{"compound": "gaseous As(tBu)Cl2", "system": "name: (tert-butyl)dichloroarsine", "method": "B2GP-PLYP-D3(BJ)//ωB97X-D3(BJ)", "remark": "not checked against measurements", "adiabatic IP [eV]": 8.77, "adiabatic electron affinity (EA_a) [eV]": 1.24, "negative-ion vertical detachment energy [eV]": 2.94}
{"compound": "gaseous Rh(SiH3)", "system": "name: (silyl)rhodium", "method": "CCSD(T)//ωB97X-D3(BJ)", "remark": "not checked against measurements", "adiabatic ionization energy (rearranged cation) [eV]": 7.24, "VEA [eV]": 1.45, "adiabatic electron affinity (EA_a) [eV]": 1.58, "negative-ion vertical detachment energy [eV]": 1.68}
{"compound": "gaseous Ti(NCO)3", "system": "name: tris(isocyanato)titanium", "method": "ωB97M-V//ωB97X-D3(BJ)", "remark": "not checked against measurements", "adiabatic IP [eV]": 8.43}
{"compound": "gaseous Mg(NMe2)", "system": "name: (dimethylamido)magnesium", "method": "ωB97M-V//ωB97X-D3(BJ)", "remark": "not checked against measurements; a ground state's spin is unsure", "adiabatic IP [eV]": 6.84}
{"compound": "gaseous Ge2H4", "system": "name: digermene", "method": "CCSD(T)//ωB97X-D3(BJ)", "remark": "not checked against measurements", "adiabatic IP [eV]": 8.00, "VEA [eV]": 0.52, "adiabatic electron affinity (EA_a) [eV]": 1.40}
{"compound": "gaseous CHBrI2", "system": "name: bromodiiodomethane", "method": "PBE0-D3(BJ)//ωB97X-D3(BJ)", "remark": "not checked against measurements", "adiabatic ionization energy (rearranged cation) [eV]": 8.97, "VEA [eV]": 0.85, "adiabatic electron affinity (EA_a) [eV]": 1.56, "negative-ion vertical detachment energy [eV]": 2.56}
{"compound": "gaseous VH4", "system": "name: vanadium tetrahydride", "method": "B2GP-PLYP-D3(BJ)//ωB97X-D3(BJ)", "remark": "not checked against measurements; spin-contaminated", "adiabatic ionization energy (rearranged cation) [eV]": 6.43, "negative-ion vertical detachment energy [eV]": 2.77}
{"compound": "gaseous SnF3(OMe2)", "system": "name: (dimethyl ether)trifluorotin", "method": "ωB97M-V//ωB97X-D3(BJ)", "remark": "not checked against measurements", "adiabatic IP [eV]": 7.73}